At the DFT-HSE06 level, La6BiSb3As2 (space group No. 12) shows a computed E_gap with SO coupling of 0.00 eV.
According to DFT-HSE06, Ni5SiTe2 (space group I4/mmm) has a computed E_gap with SO coupling of 0.00 eV.
At the DFT-HSE06 level, Au3SbTe (space group No. 160) shows a computed E_gap with SO coupling of 0.00 eV.
At the DFT-HSE06 level, Ba2NiBiN (space group No. 123) shows a computed E_gap with SO coupling of 0.00 eV.
At the r2SCAN+rVV10 level, ordered Ga0.5Al0.5Bi (space group No. 122) shows a computed E_gap with SO coupling of 0.00 eV.
At the DFT-HSE06 level, HgSnS (space group No. 11) shows a computed E_gap with SO coupling of 0.00 eV.
According to DFT-r2SCAN, FeAm4OS6 (space group P63mc) has a computed E_gap with SO coupling of 0.00 eV.
At the DFT-r2SCAN level, CuAu6In3 (space group R-3) shows a computed E_gap with SO coupling of 0.00 eV.
At the DFT-r2SCAN level, Ba2CuZn3Sn4 (space group No. 115) shows a computed E_gap with SO coupling of 0.00 eV.
At the DFT-r2SCAN level, LaZnSn (space group No. 194) shows a computed E_gap with SO coupling of 0.00 eV.
At the DFT-r2SCAN level, FeNi2PdPt (space group P21/m) shows a computed E_gap with SO coupling of 0.00 eV.
At the DFT-r2SCAN level, BaPt2As2 (space group No. 11) shows a computed E_gap with SO coupling of 0.00 eV.